Calculated properties

r2SCAN gives Hf<sub>3</sub>Ga<sub>2</sub> [#127] an E<sub>form</sub> of -0.5 eV per atom.
PET-OMat-S (machine-learned potential) gives MgLaCo<sub>2</sub>Sb<sub>2</sub> [#164] an E<sub>form</sub> of -0.5 eV per atom.
rev-vdW-DF2 gives MoVPt2S8 [P2] an E<sub>form</sub> of -0.6 eV per atom.
PBEsol gives CaAg<sub>2</sub>CuF<sub>8</sub> [#82] an E<sub>form</sub> of -1.8 eV per atom.
MACE-MPA-0 (machine-learned potential) predicts that Ni<sub>3</sub>Se [#63] has an E<sub>form</sub> of 0.0 eV per atom.
LAK predicts that Sc<sub>2</sub>TiC<sub>2</sub> [#12] (remark: doubtful: it includes the strain energy of another functional's geometry) has an E<sub>form</sub> of -0.6 eV per atom.
HSE06 gives LiScSe<sub>2</sub> [#156] an E<sub>form</sub> of -1.8 eV per atom.
r2SCAN gives MgIr<sub>2</sub>O<sub>6</sub> [#65] an E<sub>form</sub> of -1.3 eV per atom.
vdW-DF2 gives Hf2IrGe2 [P4/mbm] (remark: doubtful: it includes the strain energy of another functional's geometry) an E<sub>form</sub> of -0.4 eV per atom.
LAK predicts that BaWN<sub>3</sub> [#12] (remark: doubtful: it includes the strain energy of another functional's geometry) has an E<sub>form</sub> of -0.8 eV per atom.
PBEsol predicts that Sc2SiSe [R-3m] has an E<sub>form</sub> of -1.2 eV per atom.
r2SCAN predicts that ordered Hf<sub>0.8</sub>Zr<sub>0.2</sub>Ir [#123] has an E<sub>form</sub> of -1.0 eV per atom.
LDA gives TaMoN2 [P-3m1] (remark: doubtful: it includes the strain energy of another functional's geometry) an E<sub>form</sub> of -1.1 eV per atom.
PBEsol gives RbKNaAgF<sub>6</sub> [#216] an E<sub>form</sub> of -2.1 eV per atom.
LDA predicts that PbMn<sub>2</sub>S<sub>6</sub> [#162] (remark: not the ground state; doubtful: it includes the strain energy of another functional's geometry) has an E<sub>form</sub> of -0.4 eV per atom.
HSE06 gives Au2CuSb4 [R-3m] an E<sub>form</sub> of 0.0 eV per atom.
HSE06 predicts that Mg<sub>3</sub>Zn<sub>3</sub>S<sub>4</sub>Se<sub>2</sub> [#156] has an E<sub>form</sub> of -1.2 eV per atom.
r2SCAN predicts that tungsten(VI) dioxydibromide [#123] has an E<sub>form</sub> of -1.6 eV per atom. As measured, WO2Br2 (phase not stated) has a formation enthalpy of -170.3 kcal/mol (298 K).
r2SCAN-L gives MoIr3Pt4 [I4/mmm] an E<sub>form</sub> of 0.0 eV per atom.
rVV10 gives La2Ag4Al3Si [P-4m2] (remark: doubtful: it includes the strain energy of another functional's geometry) an E<sub>form</sub> of -0.3 eV per atom.
PET-OMAD-S+D3(BJ) (machine-learned potential) predicts that AlInSe<sub>3</sub> [#160] has an E<sub>form</sub> of -0.6 eV per atom.
PBEsol gives ordered Hg<sub>0.75</sub>Zn<sub>0.25</sub>S<sub>0.5</sub>Te<sub>0.5</sub> [#156] an E<sub>form</sub> of -0.2 eV per atom.
r2SCAN gives ZrNbMn<sub>2</sub> [#141] (FM ordering) (remark: doubtful: it includes the strain energy of another functional's geometry) an E<sub>form</sub> of 0.1 eV per atom.
optB86b-vdW predicts that ordered TiBr<sub>2.5</sub>Cl<sub>0.5</sub> [#38] (remark: doubtful: it includes the strain energy of another functional's geometry) has an E<sub>form</sub> of -1.6 eV per atom.
MACE-MPA-0 (machine-learned potential) predicts that HgIn<sub>4</sub>Sb<sub>4</sub>Te [#160] has an E<sub>form</sub> of -0.1 eV per atom.
HSE06 gives RbAlAsH [#186] an E<sub>form</sub> of -0.5 eV per atom.
PBEsol predicts that In<sub>2</sub>Ga<sub>5</sub>P<sub>5</sub>Sb<sub>2</sub> [#160] has an E<sub>form</sub> of -0.2 eV per atom.
PBEsol predicts that Ir<sub>2</sub>P<sub>3</sub>N [#4] has an E<sub>form</sub> of -0.4 eV per atom.
HSE06 gives Sr<sub>3</sub>PbO<sub>4</sub> [#221] an E<sub>form</sub> of -2.3 eV per atom.
HSE06 gives ScTe<sub>2</sub> [#71] (remark: doubtful: it includes the strain energy of another functional's geometry) an E<sub>form</sub> of -1.1 eV per atom.
rev-vdW-DF2 gives SnPt2SSe5 [P3m1] an E<sub>form</sub> of -0.4 eV per atom.
r2SCAN+rVV10 gives Sc<sub>6</sub>Sn<sub>2</sub>N [#164] (remark: doubtful: it includes the strain energy of another functional's geometry) an E<sub>form</sub> of -1.0 eV per atom.